Computed values

With r2SCAN+rVV10, we obtain for a W atom (bonded to 6 C) of intact adsorbed W(CO)6 on β-Si3N4 (0001) surface without adsorbates (surface coverage 0.67 nm⁻²) (remark: the surface is metastable, as it has a lower form) a shortest W–C bond length of 2.05 Å, a longest W-C bond distance of 2.12 Å and a vertical offset Δz from the highest non-H atom of the pre-adsorption surface of 2.3 Å.